Formula & Symmetry & Case & Method & Remark & Result & experiment \\
\hline
LiZr2N3 & Immm & - & r2SCAN meta-GGA & - & crystallographic density D$_x$ 5.47 g/cm^3; decomposition energy ΔE$_d$ (compound minus competing phases) -75 meV/atom; atomisation energy per atom 6.26 eV atom⁻¹ & - \\
Na2CoTeO6 & R3 & neutral O vacancy, O-rich & r2SCAN+U & - & E$_f$ 1.4 eV & - \\
Rh2SiSb & P21/m & (101) surface & DFT (PBEsol) & - & workfunction 4.6 eV & - \\
Ge$_2$TeSe & #11 & - & HSE06 hybrid DFT & - & computed lowest direct bandgap 0.55 eV & - \\
La$_4$Pt$_6$O$_{19}$ & #201 & (111) surface plane & r2SCAN meta-GGA & - & workfunction 5.3 eV & - \\
LiVO$_3$·H$_2$O & #1 & - & r2SCAN+rVV10 & - & K$_0$ 65 GPa & - \\
FeRuAl$_2$ & #225 & - & r2SCAN meta-GGA & - & cell volume per atom 13 Å³/atom & - \\
BaHf$_{12}$S$_8$ & #11 & - & r2SCAN meta-GGA & - & cell volume per atom 21 Å³/atom & - \\
YZrRe$_3$Os & #160 & (10$\bar{1}$4) surface plane & r2SCAN meta-GGA & - & E$_{surf}$ 2.7 J/m² & - \\
InVO4 & Cmcm & - & r2SCANh & - & computed lowest direct bandgap 4.55 eV; crystallographic density D$_x$ 4.73 g/cm^3; decomposition energy ΔE$_d$ (compound minus competing phases) -46 meV/atom & InVO4 (phase not stated): density 4.61 g/cm³ (crystalline phase) \\
BaSr$_2$(AsO$_4$)$_2$ & #166 & - & r2SCAN meta-GGA & - & K$_0$ 87 GPa & - \\
Ba$_8$Ta$_{16}$O$_{31}$ & #139 & - & r2SCAN meta-GGA & - & average surface energy γ$_{avg}$ of the Wulff particle 0.77 J/m²; percentage area of the main crystallographic form in the equilibrium habit 63 %; equilibrium crystal shape (ECS) flatness 3.34; elongation of the crystal's equilibrium form 1; sphericity of the Wulff shape 0.69; 5 nm particle formation energy -2.744 eV atom⁻¹ & - \\
zinc silicon phosphide & #33 & - & HSE06 hybrid DFT & - & cell volume per atom 19 Å³/atom & - \\
BeGa$_2$SiN$_4$ & #33 & - & HSE06 hybrid DFT & - & computed band gap 5.0 eV & - \\
KNa$_4$Pt$_7$Cu$_3$ & #12 & - & r2SCAN meta-GGA & - & formation enthalpy -0.3 eV atom⁻¹ & - \\
LiRh7O12 & R3 & - & r2SCAN meta-GGA & the magnetic order is undecided & net magnetization 0.0 μB/atom & - \\
Zr$_2$InB$_3$ & #164 & - & r2SCAN meta-GGA & - & formation enthalpy -0.8 eV atom⁻¹ & - \\
zircon (ZrSiO$_4$) & - & - & r2SCAN meta-GGA & - & electron Fröhlich coupling constant α 4.78; large electron polaron binding energy 420.7 meV; electron large-polaron effective mass 16.734 m0; hole Fröhlich coupling constant α 3.92; large hole polaron binding energy 341.0 meV; high-frequency dielectric constant ε$_∞$ used in the polaron model 3.88 & - \\
Ca$_2$PaN$_3$ & #12 & - & HSE06 hybrid DFT & - & computed band gap 2.8 eV & - \\
KPt$_2$ & #227 & no spin & r2SCAN meta-GGA & - & crystallographic density D$_x$ 12.26 g/cm^3; atomisation energy per atom 4.34 eV atom⁻¹; total DOS at the Fermi energy 0.365 per eV per atom & - \\
Al18AsN17 & Pmc21 & - & r2SCAN meta-GGA & - & net magnetization 0.0 μB/atom & - \\
Ca$_2$Hf$_3$O$_8$ & #2 & (100) surface plane & r2SCAN meta-GGA & - & E$_{surf}$ 1.1 J/m² & - \\
GdIn$_{16}$CrAs$_6$Se$_{36}$ & #1 & - & HSE06 hybrid DFT & - & computed band gap 1.5 eV & - \\
yttrium orthoaluminate & #167 & - & r2SCAN meta-GGA & - & crystallographic density D$_x$ 5.39 g/cm^3; decomposition energy ΔE$_d$ (compound minus competing phases) 26 meV/atom; atomisation energy per atom 6.86 eV atom⁻¹ & YAlO3 (orthorhombic, Pnma): density 5.35 g/cm³ (single crystal, undoped) \\
YCu$_{16}$Zn$_7$AlSi$_7$Te$_{32}$ & #8 & (010) surface plane & r2SCAN meta-GGA & may be polar & E$_{surf}$ 0.4 J/m² & - \\
Sr$_{16}$LaZr$_7$O$_{32}$ & #2 & - & r2SCAN0 & the magnetic order is undecided & net magnetization 0.0 μB/atom & - \\
CsSc$_4$SiO$_2$Te$_2$ & #123 & (001) surface plane & r2SCAN meta-GGA & - & workfunction 0.9 eV & - \\
Th$_2$TiN$_3$ & #71 & (110) surface plane & r2SCAN meta-GGA & - & workfunction 3.0 eV & - \\
Ta3Ag & C2/m & - & r2SCAN meta-GGA & - & formation enthalpy 0.1 eV atom⁻¹ & - \\
YSc$_4$N$_5$ & #166 & - & r2SCAN meta-GGA & - & K$_0$ 201 GPa & - \\
Ni$_3$Be$_2$ & #123 & - & r2SCAN meta-GGA & the magnetic order is undecided & largest atomic magnetic moment 0.62 Bohr magnetons; net magnetization 0.00 T; abs(P(E$_F$)) 0.00 %; energetic preference for ferromagnetism over the lowest-lying alternative ordering -1 meV per magnetic atom & - \\
ScHfN$_2$ & #129 & - & r2SCAN meta-GGA & - & cell volume per atom 11 Å³/atom & - \\